r2SCAN meta-GGA predicts that Ca$_2$AlTaO$_6$ (calcium aluminum tantalum oxide) (P4mm, no. 99) has a nearest neighbours (Al–O) of 1.88 Å, a nearest neighbours (Ta–O) of 1.94 Å and a nearest neighbours (Ca–O) of 2.68 Å.

r2SCAN+rVV10 predicts that cubic Rb2LiSbBr6 (Fm-3m, #225) has a band centre from the valence band top (filled shells, Br 4p) of -2.05 eV.

r2SCAN+rVV10 gives PuCl$_2$F$_2$ (Cmmm, no. 65) an effective density of valence states at 300 K of 5.8e+20 per cm³, a distance to the next valence band of its spin of 0.03 eV and a distance to the valence top of the other spin of 1.03 eV.

r2SCAN meta-GGA predicts that K$_2$TeF$_7$ (C2/c, no. 15) has an electron effective mass of 16.00 electron masses.